compound & symmetry & case & theory & remark & result & experimental value \\
\hline
PaPt & Pm-3m & - & r2SCAN meta-GGA & - & energy of formation -0.7 eV/atom & - \\
PdPt$_3$Sc$_4$O$_{14}$ & Pmna & - & r2SCAN meta-GGA & - & net moment 0.0 μB/atom & - \\
löllingite (FeAs$_2$) & - & - & r2SCAN+rVV10 & - & density 7.57 g/cm³; cohesive energy 3.86 eV/atom; states at Fermi level 0.057 per eV per atom & density 7.4 g/cm³ (loellingite) \\
TlMg$_3$Zn$_8$Te$_{12}$ & P1 & - & HSEsol & - & calculated band gap with spin-orbit coupling 0.83 eV; density 5.37 g/cm³; energy above competing phases 49 meV/atom & - \\
Yb$_4$SiTe$_2$ & I$\bar{4}$2d & - & r2SCAN meta-GGA & - & density 8.46 g/cm³; energy above competing phases 67 meV/atom; cohesive energy 3.70 eV/atom & - \\
NbO$_2$(NO$_3$) & C2/c & - & HSE06 hybrid DFT & - & calculated least direct gap 3.39 eV; calculated band gap with spin-orbit coupling 2.83 eV & - \\
Sc4TaC4 & C2/m & - & r2SCAN meta-GGA & - & bulk modulus 157 GPa & - \\
Co3Sn2 & Pnma & - & r2SCAN meta-GGA & the magnetic order is undecided & net moment 0.8 μB/atom & - \\
TiSn$_3$Ge$_4$O$_{12}$ & R$\bar{3}$ & - & r2SCAN meta-GGA & - & energy of formation -1.9 eV/atom & - \\
MgHfSi$_2$Te$_6$ & R3 & - & r2SCAN meta-GGA & - & net moment 0.0 μB/atom & - \\
KGe$_3$As$_3$ & C2/m & - & r2SCAN+rVV10 & - & bulk modulus 19 GPa & - \\
MgV$_2$O$_6$ & R$\bar{3}$ & - & r2SCAN meta-GGA & - & shear modulus 52 GPa; Young's modulus 126 GPa & - \\
Co$_2$CuTe & P4mm & - & r2SCAN meta-GGA & - & density 7.54 g/cm³; energy above competing phases 144 meV/atom; cohesive energy 3.83 eV/atom; states at Fermi level 0.60 per eV per atom & - \\
Nb$_9$Ga$_4$C$_8$ & R$\bar{3}$m & - & r2SCAN meta-GGA & - & density 7.35 g/cm³; energy above competing phases 15 meV/atom; cohesive energy 6.74 eV/atom; states at Fermi level 0.31 per eV per atom & - \\
Mg$_5$PdCd$_4$Si$_{10}$P$_{20}$ & I$\bar{4}$ & neutral vacancy on the Mg sublattice (V$_\text{Mg}$), Mg-rich & r2SCAN meta-GGA & - & defect formation energy 4.1 eV & - \\
LiZn$_2$F$_5$ & Cmcm & - & r2SCAN meta-GGA & - & bulk modulus 72 GPa & - \\
In$_6$AsP$_5$(010) surface & C222 & - & r2SCAN+rVV10 & - & surface energy 1.0 J/m2 & - \\
RbTi2O4 & C2/m & - & r2SCAN meta-GGA & - & net moment 0.0 μB/atom & - \\
Ca$_9$Y$_2$O$_{12}$(01$\bar{1}$2) surface & P$\bar{3}$m1 & - & r2SCAN meta-GGA & - & surface energy 1.3 J/m2 & - \\
Na2Lu4Si7CP2N16 & Cm & - & r2SCAN meta-GGA & - & calculated least direct gap 3.34 eV & - \\
CaPdO$_2$ & P4/mmm & - & r2SCAN meta-GGA & - & density 5.85 g/cm³; energy above competing phases 165 meV/atom; cohesive energy 4.77 eV/atom & - \\
NaTe$_2$ & I4/mcm & - & r2SCAN meta-GGA & - & volume 31 Å³/atom & - \\
Hf$_3$Si$_2$C & Cmmm & - & r2SCAN meta-GGA & - & volume 16 Å³/atom & - \\
Lu2Mg2Si2Te & R-3m & - & r2SCAN+rVV10 & - & net moment 0.0 μB/atom & - \\
Ca$_2$TaRu$_2$ & I4/mmm & - & r2SCAN meta-GGA & - & shear modulus 34 GPa; Young's modulus 87 GPa & - \\
KTlLa$_2$Se$_4$ & R$\bar{3}$m & - & r2SCAN+rVV10 & - & density 5.47 g/cm³; energy above competing phases 0 meV/atom; cohesive energy 4.69 eV/atom & - \\
Sc$_2$SiAs(010) surface & Cmcm & - & r2SCAN+rVV10 & - & work function 4.4 eV & - \\
ScZr2TaSnC3 & P63mc & - & r2SCAN meta-GGA & - & energy of formation -0.9 eV/atom & - \\
TiAl2Ge & I4/mmm & (116) surface & r2SCAN meta-GGA & - & work function 4.2 eV & - \\
FeV$_2$N$_3$(0001) surface & P$\bar{6}$m2 & - & r2SCAN meta-GGA & - & surface energy 2.2 J/m2 & - \\
NaBiS$_2$ & R$\bar{3}$m & neutral vacancy on the Bi sublattice (V$_\text{Bi}$), Bi-rich & r2SCAN+rVV10 & - & defect formation energy 4.2 eV & - \\
Ni3In6Te & Fmm2 & - & r2SCAN meta-GGA & - & net moment 0.0 μB/atom & - \\